compound	symmetry	system	functional	remark	result
monoclinic ordered Cs0.5K0.5BeBr3	Cm, #8	under biaxial strain of +1.5% in the (100) plane, other dimensions fixed	PBEsol	-	strain energy per atom 1.512 meV per atom; average in-plane stress (σ_xx + σ_yy)/2 (tensile > 0) 0.483 GPa
ZrTaSe2Te2	P3m1	-	r²SCAN+rVV10	-	minimum optical phonon frequency ω_min at the Γ point (imaginary modes negative) 23.43 1/cm
rhombohedral ordered Hg0.75Zn0.25S0.25Te0.75	R3m, #160	-	Stillinger-Weber (force field)	-	elastic stiffness constant C44 15.08 GPa; VRH Poisson's ratio 0.347; longitudinal sound speed in the polycrystalline material 3.094 km s⁻¹; polycrystalline shear wave velocity 1.499 km s⁻¹; elastic Debye temperature θ_D 161.5 K
orthorhombic WMg3N3	Cmcm, #63	-	PET-MAD-S 1.6 (machine-learned potential)	-	minimum optical phonon frequency ω_min at the Γ point (imaginary modes negative) 119.4 1/cm
trigonal ZnVCaF6	P312, #149	ε_biax = +1.2% in the (0001) plane	CAM-B3LYP	-	V/N 13.4 Å^3/atom
tetragonal PdMgSrSi2	I-4m2, #119	-	HSE06	-	theoretical E_g 0.00 eV
tetragonal InCuGeO4	I-4, #82	-	HSE06	-	V/N 15.0 Å^3/atom
Au2HgSiTe4	I-42m	-	MACE-MPA-0 (machine-learned potential)	-	elastic stiffness constant C44 14.18 GPa; VRH Poisson's ratio 0.385; longitudinal sound speed in the polycrystalline material 2.755 km s⁻¹; polycrystalline shear wave velocity 1.193 km s⁻¹; elastic Debye temperature θ_D 126.3 K
tetragonal ordered ZnSn0.5Ge0.5As2	I-4, #82	-	r2SCAN	-	hole effective mass m_h* harmonically averaged over directions 0.081 m_e
trigonal Zn2BeCaS4	P3m1, #156	-	PET-OMat-S (machine-learned potential)	without LO-TO splitting	top zone-centre optical mode 575 1/cm
Li5CuO4	C2/m	-1% biaxial strain in the (100) plane	PBEsol	-	V/N 9.3 Å^3/atom
cubic NbK3Se4	I-43m, #217	-	r2SCAN	-	CBM effective mass 1.00 m_e